Computed values

Crystal, Space group, System, Theory, Intragrain lattice thermal conductivity along a for a grain size of 100 nm [W/(m K)], Phonon thermal conductivity in the b direction inside one 100 nm grain [W/(m K)], Lattice thermal conductivity κ_L of an individual 100 nm crystallite along the c axis [W/(m K)]
YSc2AlS6, R3, at 600 K, DFT (r2SCAN), 1.4, 1.4, 1.6